Calculations on orthorhombic SrCaMgSbP [Cmc21] with r2SCAN with spin–orbit coupling yield a r²SCAN bandgap including SOC of 1.15 eV.
With r2SCAN with spin–orbit coupling, we obtain for MgZn4S5 [P3m1] a r²SCAN bandgap including SOC of 2.79 eV.
Calculations on CdS [R3m] with r2SCAN with spin–orbit coupling yield a r²SCAN bandgap including SOC of 1.60 eV. Measurements on CdS (hexagonal, P63mc) find a band gap of 2.42 eV.
With r2SCAN with spin–orbit coupling, we obtain for monoclinic Cs2SnS14 [P21/c] a r²SCAN bandgap including SOC of 1.79 eV. As measured, it has a band gap of 2.44 eV.